Simulation summary

## Na2Be2SbAs (P-6m2, no. 187), superlattice with 1/1 periodicity
DFT (LDA) results
transverse elastic wave velocity in the polycrystal: 2.925 km/s
ΘD (elastic): 355.9 K

## Zn2As3Br (C2/c, no. 15)
DFT (LDA) results
transverse elastic wave velocity in the polycrystal: 2.285 km/s
ΘD (elastic): 274.0 K

## Ca6SnPbNF (F-43m, no. 216)
DFT (LDA) results
transverse elastic wave velocity in the polycrystal: 3.157 km/s
ΘD (elastic): 369.5 K

## Li3SbSe2Te2 (Cmm2, no. 35)
DFT-PBEsol results
transverse elastic wave velocity in the polycrystal: 1.038 km/s
ΘD (elastic): 106.6 K

## TlLiCa3O4 (Cm)
DFT-PBEsol results
transverse elastic wave velocity in the polycrystal: 2.030 km/s
ΘD (elastic): 270.1 K

## Ti6PdPt (Pm-3)
hybrid DFT (HSE06) results
transverse elastic wave velocity in the polycrystal: 2.563 km/s
ΘD (elastic): 342.0 K

## HfNb (Cmmm, no. 65)
DFT-PBEsol results
transverse elastic wave velocity in the polycrystal: 1.741 km/s
ΘD (elastic): 218.8 K

## SrScAgS3 (Cmcm)
DFT-PBEsol results
transverse elastic wave velocity in the polycrystal: 2.566 km/s
ΘD (elastic): 311.1 K

## KRbZrClI3Br2 (P1)
DFT-PBEsol results
transverse elastic wave velocity in the polycrystal: 1.061 km/s
ΘD (elastic): 106.4 K

## Y6Zn2Al3In (I4mm, no. 107)
PET-OMat-S (machine-learned potential) results
transverse elastic wave velocity in the polycrystal: 2.538 km/s
ΘD (elastic): 292.6 K

## Ra2Mg4Se5S (C2)
PET-MAD-S 1.6 (machine-learned potential) results
transverse elastic wave velocity in the polycrystal: 2.343 km/s
ΘD (elastic): 258.7 K

## Na6H4IBr (C2/m, no. 12)
hybrid DFT (HSE06) results
transverse elastic wave velocity in the polycrystal: 1.858 km/s
ΘD (elastic): 227.4 K

## GaB2As2Sb (P3m1, no. 156)
hybrid DFT (HSE06) results
transverse elastic wave velocity in the polycrystal: 3.708 km/s
ΘD (elastic): 464.4 K

## In3GaSb4 (P-4m2, no. 115)
HSEsol results
transverse elastic wave velocity in the polycrystal: 2.153 km/s
ΘD (elastic): 223.8 K

## ZnScGaSe2STe (P1, no. 1)
MACE-MPA-0+D3(BJ) (machine-learned potential) results
transverse elastic wave velocity in the polycrystal: 1.742 km/s
ΘD (elastic): 195.8 K

## CsKLi2ZrTe4 (P2, no. 3)
DFT-PBEsol results
transverse elastic wave velocity in the polycrystal: 1.368 km/s
ΘD (elastic): 138.3 K

## Pt10CuNi (Imm2, no. 44)
DFT (r2SCAN) results
remark: doubtful
transverse elastic wave velocity in the polycrystal: 1.607 km/s
ΘD (elastic): 220.5 K

## SrPbHf2S6 (Imm2, no. 44)
DFT (r2SCAN) results
transverse elastic wave velocity in the polycrystal: 2.326 km/s
ΘD (elastic): 270.5 K

## In2Si2S3O3 (P1, no. 1)
DFT-PBEsol results
transverse elastic wave velocity in the polycrystal: 2.942 km/s
ΘD (elastic): 379.3 K

## CoNi3Al8 (Pm-3m, no. 221)
PET-OMat-S (machine-learned potential) results
transverse elastic wave velocity in the polycrystal: 3.105 km/s
ΘD (elastic): 418.9 K

## V3Si5Ge (C2, no. 5)
MACE-MPA-0 (machine-learned potential) results
transverse elastic wave velocity in the polycrystal: 5.175 km/s
ΘD (elastic): 726.7 K

## Fr2Na2TeSe (Imma, no. 74)
PET-MAD-S 1.6 (machine-learned potential) results
transverse elastic wave velocity in the polycrystal: 1.092 km/s
ΘD (elastic): 108.2 K

## TiNbRu4Rh2Al4 (C2/m, no. 12)
hybrid DFT (HSE06) results
transverse elastic wave velocity in the polycrystal: 3.832 km/s
ΘD (elastic): 530.0 K

## Zn2Cd2SSeTe2 (Fmm2, no. 42)
MACE-MPA-0 (machine-learned potential) results
transverse elastic wave velocity in the polycrystal: 1.825 km/s
ΘD (elastic): 198.7 K